{"formula": "monoclinic NbTe4Br", "sg": "C2/c, no. 15", "xc": "r²SCAN+rVV10", "mean Bader basin volume V_Bader of Nb [Å3]": 14.5, "mean Bader basin volume V_Bader of Te [Å3]": 34.0, "mean Bader basin volume V_Bader of Br [Å3]": 33.4}
{"formula": "EuZrSi3O9", "sg": "P-6c2", "xc": "DFT-r2SCAN", "mean Bader basin volume V_Bader of Eu [Å3]": 21.1, "mean Bader basin volume V_Bader of Zr [Å3]": 10.1, "mean Bader basin volume V_Bader of Si [Å3]": 2.8, "mean Bader basin volume V_Bader of O [Å3]": 16.5}
{"formula": "orthorhombic Y3IrPdAl2Sn2", "sg": "Amm2, no. 38", "xc": "DFT-r2SCAN", "mean Bader basin volume V_Bader of Y [Å3]": 16.2, "mean Bader basin volume V_Bader of Ir [Å3]": 33.7, "mean Bader basin volume V_Bader of Pd [Å3]": 23.6, "mean Bader basin volume V_Bader of Al [Å3]": 11.0, "mean Bader basin volume V_Bader of Sn [Å3]": 33.9}
{"formula": "monoclinic C10H14F3NO3S", "sg": "P2_1, no. 4", "xc": "r²SCAN+rVV10", "mean Bader basin volume V_Bader of C [Å3]": 8.1, "mean Bader basin volume V_Bader of H [Å3]": 6.3, "mean Bader basin volume V_Bader of O [Å3]": 16.5, "mean Bader basin volume V_Bader of N [Å3]": 12.6, "mean Bader basin volume V_Bader of S [Å3]": 14.2, "mean Bader basin volume V_Bader of F [Å3]": 15.9}
{"formula": "Fr2UO2S2", "sg": "C2/m", "xc": "r²SCAN+rVV10", "mean Bader basin volume V_Bader of Fr [Å3]": 40.3, "mean Bader basin volume V_Bader of U [Å3]": 16.6, "mean Bader basin volume V_Bader of O [Å3]": 16.5, "mean Bader basin volume V_Bader of S [Å3]": 33.4}
{"formula": "ScTi2Zn2", "sg": "C2/m", "xc": "DFT-r2SCAN", "mean Bader basin volume V_Bader of Sc [Å3]": 12.1, "mean Bader basin volume V_Bader of Ti [Å3]": 15.7, "mean Bader basin volume V_Bader of Zn [Å3]": 20.5}
{"formula": "monoclinic Rb2KNpCl6", "sg": "P2_1/c, no. 14", "xc": "r²SCAN+U", "mean Bader basin volume V_Bader of Rb [Å3]": 29.8, "mean Bader basin volume V_Bader of K [Å3]": 21.3, "mean Bader basin volume V_Bader of Np [Å3]": 21.0, "mean Bader basin volume V_Bader of Cl [Å3]": 38.3}
{"formula": "tetragonal Ge5AsTe4", "sg": "I4/mmm, no. 139", "xc": "r²SCAN+rVV10", "mean Bader basin volume V_Bader of Ge [Å3]": 19.5, "mean Bader basin volume V_Bader of As [Å3]": 25.2, "mean Bader basin volume V_Bader of Te [Å3]": 31.2}
{"formula": "rhombohedral Tl3HfF7", "sg": "R3m, no. 160", "xc": "DFT-r2SCAN", "mean Bader basin volume V_Bader of Tl [Å3]": 29.6, "mean Bader basin volume V_Bader of Hf [Å3]": 9.8, "mean Bader basin volume V_Bader of F [Å3]": 15.1}
{"formula": "tetragonal MgSc3S4", "sg": "I4/mmm, no. 139", "xc": "DFT-r2SCAN", "mean Bader basin volume V_Bader of Mg [Å3]": 5.5, "mean Bader basin volume V_Bader of Sc [Å3]": 10.8, "mean Bader basin volume V_Bader of S [Å3]": 25.9}
{"formula": "Sc2RuZn4", "sg": "P4/nmm", "xc": "DFT-r2SCAN", "mean Bader basin volume V_Bader of Sc [Å3]": 11.4, "mean Bader basin volume V_Bader of Ru [Å3]": 20.5, "mean Bader basin volume V_Bader of Zn [Å3]": 17.1}
{"formula": "orthorhombic RbKP3", "sg": "Fmmm, no. 69", "xc": "r²SCAN+rVV10", "mean Bader basin volume V_Bader of Rb [Å3]": 30.3, "mean Bader basin volume V_Bader of K [Å3]": 21.5, "mean Bader basin volume V_Bader of P [Å3]": 32.0}
{"formula": "orthorhombic LiCeZrS4", "sg": "Imma, no. 74", "xc": "DFT-r2SCAN", "mean Bader basin volume V_Bader of Li [Å3]": 4.4, "mean Bader basin volume V_Bader of Ce [Å3]": 20.1, "mean Bader basin volume V_Bader of Zr [Å3]": 12.7, "mean Bader basin volume V_Bader of S [Å3]": 34.0}
{"formula": "orthorhombic Y2PdZn3", "sg": "Pmm2, no. 25", "xc": "DFT-r2SCAN", "mean Bader basin volume V_Bader of Y [Å3]": 16.1, "mean Bader basin volume V_Bader of Pd [Å3]": 25.0, "mean Bader basin volume V_Bader of Zn [Å3]": 20.9}
{"formula": "CaTiMo(PO4)3", "sg": "R3c", "xc": "r²SCAN+U", "mean Bader basin volume V_Bader of Ca [Å3]": 13.3, "mean Bader basin volume V_Bader of Ti [Å3]": 7.1, "mean Bader basin volume V_Bader of Mo [Å3]": 12.0, "mean Bader basin volume V_Bader of P [Å3]": 2.8, "mean Bader basin volume V_Bader of O [Å3]": 16.2}
{"formula": "Nb5Te8", "sg": "P312", "xc": "r²SCAN+rVV10", "mean Bader basin volume V_Bader of Nb [Å3]": 16.4, "mean Bader basin volume V_Bader of Te [Å3]": 31.7}
{"formula": "KV4O8", "sg": "C2/m", "xc": "r²SCAN+U", "mean Bader basin volume V_Bader of K [Å3]": 18.0, "mean Bader basin volume V_Bader of V [Å3]": 7.1, "mean Bader basin volume V_Bader of O [Å3]": 12.4}
{"formula": "Ca5Pd4Ag", "sg": "P4/mmm", "xc": "DFT-r2SCAN", "mean Bader basin volume V_Bader of Ca [Å3]": 13.8, "mean Bader basin volume V_Bader of Pd [Å3]": 30.1, "mean Bader basin volume V_Bader of Ag [Å3]": 32.6}
{"formula": "Ba2CoSi2O7", "sg": "P-421m", "xc": "r²SCAN+U", "mean Bader basin volume V_Bader of Ba [Å3]": 24.4, "mean Bader basin volume V_Bader of Co [Å3]": 12.2, "mean Bader basin volume V_Bader of Si [Å3]": 2.9, "mean Bader basin volume V_Bader of O [Å3]": 16.6}
{"formula": "orthorhombic Ag7AuF12", "sg": "Immm, no. 71", "xc": "DFT-r2SCAN", "mean Bader basin volume V_Bader of Ag [Å3]": 18.9, "mean Bader basin volume V_Bader of Au [Å3]": 17.6, "mean Bader basin volume V_Bader of F [Å3]": 13.2}
{"formula": "monoclinic C12H16ClN", "sg": "P2_1, no. 4", "xc": "r²SCAN+rVV10", "mean Bader basin volume V_Bader of C [Å3]": 11.2, "mean Bader basin volume V_Bader of H [Å3]": 6.0, "mean Bader basin volume V_Bader of N [Å3]": 10.6, "mean Bader basin volume V_Bader of Cl [Å3]": 34.9}
{"formula": "tetragonal TaPd9In2", "sg": "P4/mmm, no. 123", "xc": "DFT-r2SCAN", "mean Bader basin volume V_Bader of Ta [Å3]": 12.8, "mean Bader basin volume V_Bader of Pd [Å3]": 16.2, "mean Bader basin volume V_Bader of In [Å3]": 14.8}
{"formula": "monoclinic Ta3VW", "sg": "C2/m, no. 12", "xc": "DFT-r2SCAN", "mean Bader basin volume V_Bader of Ta [Å3]": 17.2, "mean Bader basin volume V_Bader of V [Å3]": 12.5, "mean Bader basin volume V_Bader of W [Å3]": 20.2}
{"formula": "cubic Cs2GeF6", "sg": "Fm-3m, no. 225", "xc": "DFT-r2SCAN", "mean Bader basin volume V_Bader of Cs [Å3]": 35.2, "mean Bader basin volume V_Bader of Ge [Å3]": 5.4, "mean Bader basin volume V_Bader of F [Å3]": 15.7}